Simulation summary

* non-crystalline Ga2O3, O atom (neighbours Ga at 1.86 Å (which has 4 O), Ga at 1.95 Å (5 O), Ga at 2.15 Å (5 O); 2.62 Å from the defect) at an O vacancy with one H 3.0 Å away (charge 0; as H on metal; the missing O was bonded to 3 Ga; the metals nearest to the vacant site are Ga at 1.2 Å, Ga at 1.8 Å, Ga at 2.5 Å, Ga at 3.1 Å and Ga at 3.2 Å): HSE06 on r2SCAN geometries (remark: a learned potential made the glass; this form is never the stable one in HSE06) s-channel spin population in the atom's projector augmented-wave sphere 0.006 electrons, l = 1 projected spin population in the atom's PAW augmentation sphere 0.071 electrons
* amorphous In-Ga-Zn oxide (In:Ga:Zn = 2:3:1), In atom (neighbours O at 2.09, 2.16 and 2.17 Å; nearest metal Zn at 3.15 Å; 2.15 Å from the defect) with the most spin in its sphere at an O vacancy with one H 3.0 Å away (charge 0; as H on metal; the missing O was bonded to 2 Ga and 1 Zn; the metals nearest to the vacant site are Zn at 2.1 Å, In at 2.1 Å, In at 2.5 Å, Ga at 3.2 Å and Ga at 3.6 Å): r²SCAN (remark: a learned potential made the glass; this form is never the stable one in HSE06) s-channel spin population in the atom's projector augmented-wave sphere 0.183 electrons, l = 1 projected spin population in the atom's PAW augmentation sphere 0.084 electrons, l = 2 spin population in the atom's PAW augmentation sphere -0.004 electrons
* non-crystalline InGaZnO4, In atom (neighbours O at 2.09, 2.15, 2.17, 2.17 and 2.20 Å; nearest metal Ga at 2.93 Å; 2.76 Å from the defect) at an O vacancy with one H 2.5 Å away (charge 0; as H on metal; the missing O was bonded to 2 In and 2 Zn; the metals nearest to the vacant site are In at 2.3 Å, Zn at 2.4 Å, Zn at 2.4 Å, In at 2.8 Å and Zn at 2.9 Å): LAK on r2SCAN geometries (remark: a learned potential made the glass; it may ionize in a larger cell; this form is never the stable one in HSE06) s-channel spin population in the atom's projector augmented-wave sphere 0.007 electrons, l = 1 projected spin population in the atom's PAW augmentation sphere 0.002 electrons, l = 2 spin population in the atom's PAW augmentation sphere 0.000 electrons
* amorphous InZnO_x (In/Zn = 5/1), O atom (neighbours In at 2.14 Å (which has 6 O), In at 2.19 Å (6 O), In at 2.21 Å (6 O), In at 2.24 Å (4 O); 2.81 Å from the defect) at an O vacancy with one H 2.5 Å away (charge 0; as H on metal; the missing O was bonded to 3 In and 1 Zn; the metals nearest to the vacant site are In at 2.0 Å, In at 2.4 Å, In at 2.5 Å, In at 2.5 Å and Zn at 3.7 Å): r²SCAN (remark: a learned potential made the glass; it may ionize in a larger cell; this form is never the stable one in HSE06) s-channel spin population in the atom's projector augmented-wave sphere 0.007 electrons, l = 1 projected spin population in the atom's PAW augmentation sphere 0.052 electrons